BaAgBiTe3 (P21/m) was studied in LDA, where its electron band mass equals 0.21 mₑ.
Zn₂C (No. 194) (at the lattice parameters of Al₂C) was studied in HISS (remark: without LO-TO splitting), where its highest-frequency Γ mode without LO–TO splitting equals 583 cm^-1.
Ti₂Sn₃C₅ (No. 160) was studied in PET-OMAD-S (machine-learned potential), where its bulk modulus B0 equals 141 GPa.
Within PET-OMAD-S (machine-learned potential), SrBa₃S₄ (No. 123) is found to have a c44 of 17.31 GPa, a Poisson's ratio from the Hill-averaged bulk and shear moduli of 0.260, a longitudinal wave speed cL in a polycrystal of 4.284 km s⁻¹, a transverse wave speed cT in a polycrystalline solid of 2.441 km s⁻¹ and a ΘD (elastic) of 257.9 K.
Within rVV10, NbOClBr₂ (No. 5) (ε = -2.4% along [100], all other strain components zero) is found to have a total energy per atom referenced to zero strain of 1.399 meV/atom and a uniaxial stress (tension positive) of -0.783 GPa.
In₃Ga₂Al₂As₇ (No. 119) was studied in PET-MAD-S 1.6+D3(BJ) (machine-learned potential), where its volume per atom equals 24.8 Å3/atom.
Within PET-OMat-S (machine-learned potential), Zr4Ni4AlGaSb2 (I-4) is found to have a volume per atom of 18.3 Å3/atom.
Within PBEsol, Sr₂HfPtO₆ (No. 12) (+1.5% biaxial strain parallel to (001)) is found to have a static k value of 21.0.
InAl₂GaAsSb₃ (No. 6) was studied in r2SCAN+D4, where its ΔHf equals -0.27 eV atom⁻¹.
LiMnO2 (P2/c) was studied in LDA, where its total magnetic moment per atom equals 0.00 μB/atom.
Within GW (G₀W₀@r2SCAN), MnAl2Te4 (I-42m) (+1.12% shear strain between [001] and [110]) is found to have a calculated energy gap of 2.44 eV.
NiAgCu₃ (No. 160) was studied in PBEsol (remark: without LO-TO splitting), where its highest-frequency Γ mode without LO–TO splitting equals 268 cm^-1.